Computed values

Calculations on the formation of CH3(CH3) and Si(OH)4 from Si(OH)3(CH2CH3) and H2O in aqueous solution (undissociated molecules at 1 mol/L in pure water, no explicit solvent) with DLPNO-CCSD(T)/CBS//B3LYP-D4 plus ωB97M-V/SMD solvation (remark: checked against only a few measurements) yield a free-energy change ΔG from reactants to products at 25 °C of -107.7 kJ/mol.

Calculations on gaseous Hf(NMe2)3(OiPr) (name: tris(dimethylamido)(isopropoxo)hafnium) with ωB97M-V without VV10//ωB97X-D3(BJ) yield a permanent electric dipole moment of 0.56 D.